First-principles data

revPBE+D3 gives La4FeSb2S10 (Pbcm) a theoretical band gap of 0.13 eV. Measurements on La4FeSb2S10 (phase not stated) find an optical gap of 1.0 eV.
RPBE gives Ag2VI3O11 (Pbca) (remark: it relaxed far from the starting structure) a lattice constant a of 7.423 Å, a lattice constant b of 41.635 Å and a lattice constant c of 9.541 Å.